First-principles data

The H_{i}–F_{S} center in 2H-MoS2 (2H polytype, at the measured lattice, charge 0) was studied in r2SCAN meta-GGA (remark: such values missed their lab check, which had only other elements), where its molybdenum 3d initial-state core-level shift (CLS) in binding energy with respect to the pristine crystal, for the one atom with the lower value among 2 inequivalent types 2.3 Å from the center of the defect equals -0.59 eV, its mean Mo 3d BE shift vs. defect-free bulk in the initial-state approximation (2 atoms 2.3 Å from the defect centre, higher-valued of 2 groups at this distance) equals 0.31 eV, its initial-state chemical shift of the sulfur 2p binding energy for one atom 2.8 Å from the centre of the defect, referenced to the perfect lattice equals -0.05 eV, its initial-state EB(defective) − EB(pristine) for S 2p, averaged over 2 atoms 3.0 Å from the defect center equals 0.00 eV, its initial-state EB(defective) − EB(pristine) for S 2p, averaged over 2 atoms 3.1 Å from the defect center equals 0.01 eV and its initial-state EB(defective) − EB(pristine) for S 2p, averaged over 2 atoms 3.4 Å from the defect center equals 0.04 eV.